Simulation summary

When the product-side complex on the gas-phase ligand-exchange pathway from GeCl$_4$ + Zn(C$_2$H$_5$)$_2$ to GeCl$_3$CH$_2$CH$_3$ + Zn(C$_2$H$_5$)Cl (multiplicity = 1) is calculated with PBE0-D3(BJ)//ωB97X-D3(BJ) (remark: not checked against measurements), the ΔH(298 K) relative to separated reactants is -153.4 kJ/mol. We ran BEEF-vdW + harmonic transition-state theory on rescaled rev-vdW-DF2 geometries and vibrations on outward hopping of N at the Si termination of TaSi$_2$(10$\bar{1}$2) (1.0 × 10¹⁴ N atoms/cm², migration from the most favorable site 2.15–4.3 Å deep to the most favorable one no deeper than 2.15 Å) (remark: not checked against measurements; rough, as the saddle is mainly a motion of other atoms; the saddle leads to a state with a displaced host atom) and found that its log10 of the rate coefficient in 1/s at 200 °C is 8.7, its log10 of the rate coefficient in 1/s at 300 °C is 9.5 and its log10 of the rate coefficient in 1/s at 400 °C is 10.0. We ran PBE0-D3(BJ) on the gas-phase reaction TeEt2 + H2O → TeEt(OH) + C2H6 (remark: not checked against measurements) and found that its ΔH(298 K) of reaction is 25.7 kJ/mol and its reaction entropy change at 298 K, 1 bar is 11 J/(mol K). When the aqueous cleavage of the Ge-Si bond of Ge(SiH3)2F-SiH3 (a cluster model of SiGe) by OH⁻ (3 further explicit waters, etchant at 1 mol/L, associative path) is calculated with r2SCAN-D4/SMD//B3LYP-D4 (remark: this method missed its lab check; the change with temperature is unreliable; ωB97M-V's barriers for Ge and SiGe are far above those from measured etch rates), the common logarithm of the transition-state theory (TST) rate per bond per second in 1 molar etchant at 80 °C is -5.1. When an O atom (bonded to 2 In and 1 Ga; 3.02 Å from the defect) at interstitial H (charge -1; as a hydroxyl; nearest metals In at 2.4 Å, Ga at 2.5 Å, In at 2.5 Å, In at 2.7 Å and Ga at 3.0 Å) in amorphous In-Ga oxide (In:Ga = 1:1) is calculated with r2SCAN (remark: such values missed their lab check; a learned potential made the glass; metals trap two of the electrons, and in HSE06 such forms are almost never as stable as charge +1; includes a lasting rearrangement of the glass), the ¹⁷O quadrupole coupling C_Q (eQV_zz/h) is 4.33 MHz and the quadrupolar asymmetry parameter η$_Q$ is 0.60. We ran binary-encounter-Bethe (BEB) theory on Hartree-Fock orbitals with an ωB97M-V threshold on gaseous SiH(OH) (name: hydrido(hydroxo)silicon) (remark: not checked against measurements) and found that its electron-impact ionization rate constant (Maxwellian EEDF, T$_e$ = 2 eV) is 3.1e-16 m³/s, its electron-impact ionization rate constant (Maxwellian EEDF, T$_e$ = 3 eV) is 2e-15 m³/s, its electron-impact ionization rate constant (Maxwellian EEDF, T$_e$ = 5 eV) is 1e-14 m³/s and its electron-impact ionization rate constant (Maxwellian EEDF, T$_e$ = 10 eV) is 4.5e-14 m³/s. When an O atom (bonded to 4 In at 2.11 to 2.18 Å) in amorphous In-Zn mixed oxide with a molar In-to-Zn ratio of 1:1 (non-defective cell, melt-quench realization 2) is calculated with LAK on r2SCAN geometries (remark: such values missed their lab check; a learned potential made the glass; the sign means little, as η is near 1), the ¹⁷O quadrupole coupling C_Q (eQV_zz/h) is -1.39 MHz. We ran HSE06 on lead at the zinc position (Pb$_{Zn}$) in Zn$_2$SnO$_4$ [#91] (4c Wyckoff site, 4 O neighbors, mean distance 1.99 Å) (remark: a further charge may be stable) and found that its maximum stable charge state is 2 e and its lowest stable charge state is 0.00 e.